Calculations on a (10-10) film of La3CoAl3Si2 (about 12 Å thick (on the ordered crystal's own axes)) with rMS-RPBEl yield a vacuum work function of 2.53 eV.
With GGA-PBEsol, we obtain for a neutral vacant thallium site in ThTl2F6 in P-62m, No. 189 (27-atom simulation cell, with respect to the elemental phases) a formation energy of 2.98 eV.
Calculations on AgAu2Sn in Cmc21 with PET-OMat-S (machine-learned potential) yield a mean atomic volume of 20.5 Å3/atom.
Calculations on the (110) surface plane of TaRu2Fe in Fm-3m, No. 225 (d_slab = 6.5 Å) with vdW-DF2 yield a density of states within about 0.2 eV of the Fermi energy of 1.095 states/eV per atom, a spin polarization near the Fermi level of -15.00 % and a maximum local spin moment of 2.990 Bohr magnetons.
With r²SCAN, we obtain for substitutional germanium on the phosphorus site in HfP2S6 in Fdd2, No. 43 (1/8 substitution) a substitution energy of 1.36 eV.
Calculations on the (311) surface plane of fcc iridium (d_slab = 13.9 Å) with HSE03 yield a density of states within about 0.2 eV of the Fermi energy of 0.870 states/eV per atom.
With HSE06, we obtain for a neutral arsenic-on-gallium antisite defect (site 3 of 4) in Ga4AlAsSb4 in Imm2, No. 44 (cell size N_atoms = 50) a calculated largest energy gap near the Fermi level of 0.391 eV and a calculated occupied-unoccupied gap of 0.391 eV.
With r²SCAN, we obtain for Sc3HfO6 in P21/m a ρ_calc of 6.187 g/cm3, a nearest-neighbor distance averaged over all atoms of 2.106 angstrom, an a of 8.482 angstrom, a unit cell dimension b of 3.120 angstrom, a unit cell dimension c of 8.688 angstrom and an angle between the a and c axes of the conventional cell of 107.1 degrees.
With PBEsol+DMFT, we obtain for the (100) surface of MnAg3S4 in I-42m (5.6 Å film) a largest persistent d-electron local moment in the paramagnet of 2.153 Bohr magnetons and a largest instantaneous d-shell magnetic moment of 2.693 Bohr magnetons.
With r²SCAN, we obtain for SrCa2In2Ge in Cmcm, No. 63 a density of states within about 0.4 eV of the Fermi energy of 0.430 states/eV per atom.
With GGA-PBEsol, we obtain for the (001) surface of Pd5Al2 in C2/c (7.1 Å film) a vacuum work function of 4.61 eV.
Calculations on substitutional niobium on the cobalt site in CsCl-type cobalt monosilicide in Pm-3m, No. 221 (Nb doping level: 12.5%) with GGA-PBEsol yield an a of 2.817 angstrom, a doped-site bond distance d_avg, averaged over the 8 nearest neighbours of 2.509 angstrom and a ΔV/V (per-atom volumes) of 6.353 %.
With mBEEF, we obtain for Ti5CuNi2 in I4/mmm, No. 139 a mean atomic volume of 14.2 Å3/atom.
Calculations on substitutional vanadium on the cadmium site (site 1 of 2) in ordered Mg0.4Cd0.6Te in Cm, No. 8 (1/9 substitution) with LDA yield a calculated occupied-unoccupied gap of 0.000 eV.
With r²SCAN, we obtain for Ca substituting for Ba (11-fold site) in Ba2SrIn in P1 (1 in 16) (remark: doubtful: this method may have relaxed the cell to another structure than the given one) a density of states within about 0.4 eV of the Fermi energy of 1.061 states/eV per atom.
With HSE06, we obtain for Cd2Hg2ZnS5 in Cm, No. 8 a calculated bandgap of 1.44 eV.
With GGA-PBEsol, we obtain for In2Ga2Al3N7 in Cm, No. 8 a hole eff. mass (directional harmonic avg.) of 0.842 m_0 and a formation energy referenced to the Imm2 phases of In4Al3N7 and Ga4Al3N7 of 10.11 meV per atom.
With HSEsol, we obtain for Y2Sc3 in I4/mmm, No. 139 a density of states within about 0.4 eV of the Fermi energy of 1.393 states/eV per atom.
Calculations on substitutional tungsten on the calcium site in CaY2Al9 in R-3m, No. 166 (1/4 substitution) with r2SCAN+SOC (remark: doubtful: it includes the strain energy of another functional's geometry) yield a substitution energy of 2.75 eV.
With GGA-PBEsol, we obtain for CuSiAsS in R3m, No. 160 a polycrystalline shear modulus in the Voigt-Reuss-Hill approximation of 42.35 GPa, a Young's modulus (Voigt–Reuss–Hill average) of 109.2 GPa, an elastic modulus C11 of 152.8 GPa, an elastic modulus C12 of 64.14 GPa, an elastic modulus C13 of 44.38 GPa and an elastic modulus C33 of 167.9 GPa.
Calculations on Sc5ZrN6 in C2/m, No. 12 with vdW-DF-C09 yield a density of states within about 0.4 eV of the Fermi energy of 0.129 states/eV per atom.
Calculations on La3Co3Bi in P63/m, No. 176 with SevenNet-l3i5 (machine-learned potential) yield a mean atomic volume of 25.5 Å3/atom.
Calculations on a neutral Y interstitial in Y6NiSb2 in P-62m (27-atom cell) with HSE06 yield a density of states within about 0.4 eV of the Fermi energy of 0.608 states/eV per atom, a spin polarization near the Fermi level of 2.03 % and a maximum local spin moment of 0.320 Bohr magnetons.
Calculations on TiWO3 in C2/m, No. 12 with r2SCAN+D3(BJ) yield a density of states within about 0.2 eV of the Fermi energy of 0.559 states/eV per atom.
With PET-OMAD-S (machine-learned potential), we obtain for BaMgAu2Zn2 in P-3m1, No. 164 a formation energy per atom of -0.49 eV atom⁻¹.
With GGA-PBEsol, we obtain for substitutional bismuth on the sulfur site (site 1 of 2) in Pb5S2SeTe2 in C2, No. 5 (1/6 substitution) a substitution energy of 1.91 eV.
With LDA, we obtain for the (11-20) surface plane of NaBeP in P-6m2, No. 187 (d_slab = 20.1 Å) a calculated bandgap of 0.49 eV.
With r²SCAN, we obtain for neutral interstitial argon in PtCuPS2 in Cmc21, No. 36 (30-atom simulation cell, with respect to the elemental phases) a formation energy of 5.03 eV.
With mBEEF, we obtain for CsLiTeBr4Cl2 in C2 (remark: doubtful: the cell isn't fully relaxed) a formation energy per atom of -1.26 eV atom⁻¹.
Calculations on La2Ru2Ga2C in C2/m, No. 12 with MACE-MPA-0 (machine-learned potential) yield a mean atomic volume of 19.9 Å3/atom.
With optB86b-vdW, we obtain for substitutional selenium on the arsenic site in In2Ga5As2Sb5 in Imm2, No. 44 (1/4 substitution) (remark: doubtful: it includes the strain energy of another functional's geometry) a substitution energy of -0.13 eV.
With r²SCAN, we obtain for U4PdPt3Au16 in P-43m, No. 215 a net spin moment of 0.45 μB per atom.